a bilayer of GaSe-type In2SeTe (Se-In-In-Te from the bottom) with its upper layer shifted 1/6 of the cell's long diagonal from AbbA AbbA stacking, sites lettered from the bottom, anions in capitals, AbbA BccB is at 1/3 by r2SCAN+rVV10 (remark: not checked against measurements) => energy relative to AbbA BccB stacking 61.01 meV per unit cell, interlayer spacing between the facing atomic planes 3.710 Å, electrostatic potential step (vacuum above minus below) 555.8 mV
parallel bilayer of GaSe-type AlSe on GaSe midway between AbbA BccB and AbbA CaaC stacking, bottom-up stacking notation, uppercase anions, strained into a commensurate 1×1 cell by rev-vdW-DF2 (remark: not checked against measurements; sensitive to the choice of valence shells) => energy relative to AbbA BccB stacking 13.57 meV per unit cell, interlayer spacing between the facing atomic planes 3.362 Å